Calculated properties

Al3 As1 B2 Ga1 P5 (#8) was studied in r2SCAN+rVV10 (remark: doubtful: it includes the strain energy of another functional's geometry), where its mixing energy relative to GaAl₃B₂P₆ and GaAl₃B₂As₆ in the Cm structure equals -6.085 meV atom⁻¹.